At the DFT (PBE) level, rhombohedral ZnGeN<sub>2</sub> (R3m) shows a lowest optical phonon frequency at Γ (imaginary shown as negative) of 121.9 cm-1.
At the DFT (PBE) level, SnGeSeTe (R3m) shows a volume per atom of 28.6 Å^3/atom.
According to MACE-MPA-0 (machine-learned potential), In5AlPSb5 (Cm) has an incompressibility of 44 GPa.
At the MS2 level, rhombohedral GaInPAs (R3m) ((0001)-plane biaxial strain: -0.75%) shows a computed E<sub>g</sub>^dir of 0.406 eV.
According to r2SCAN meta-GGA, HfZr2TiO8 (I-42m) (+1.5% uniaxial strain along [100]) has a volume per atom of 11.1 Å^3/atom.
According to DFT (PBE), tetragonal Al<sub>2</sub>Pt (I4/mmm) has a density of states N(E) averaged over approximately E<sub>F</sub> ± 0.2 eV of 0.241 states/eV per atom, a mean Fermi velocity ⟨v<sub>F</sub>⟩ of 9.672 10⁵ m/s, a VRH shear modulus G of 45.23 GPa, an E<sub>VRH</sub> of 123.0 GPa and a VRH Poisson's ratio of 0.359.
At the rigid-ion Morse (force field) level, orthorhombic GeSi<sub>2</sub>O<sub>6</sub> (C222) (uniaxial strain ∥ [001]: +1.6%) shows a strain energy of 1.054 meV atom⁻¹ and a stress along the uniaxial loading direction (positive for tension) of 1.456 GPa.
At the PET-OMat-S (machine-learned potential) level, ScV2N2Cl (P-6m2) shows a lowest optical phonon frequency at Γ (imaginary shown as negative) of 28.25 cm-1.
According to PET-MAD-S 1.6 (machine-learned potential), B2 AlNi (Pm-3m) ((111) in-plane biaxial strain of +1.5%, no out-of-plane cell relaxation) has a strain energy of 5.805 meV atom⁻¹ and a half-trace of the in-plane stress tensor (compression negative) of 5.116 GPa.
According to SCAN, BaSrTi2O6 (Pmm2) (+2.4% uniaxial strain along [001], other dimensions held) has an average electron effective mass of 0.76 m_e.
At the r2SCAN meta-GGA level, tetragonal Sn<sub>2</sub>Ir<sub>3</sub>Mn<sub>3</sub> (P4mm) shows a magnetization M of 1.29 μB/atom.
According to HSE06 hybrid DFT, trigonal ZnCdO<sub>2</sub> (P3m1) (pressure: 20 GPa) has a computed E<sub>g</sub>^dir of 1.503 eV.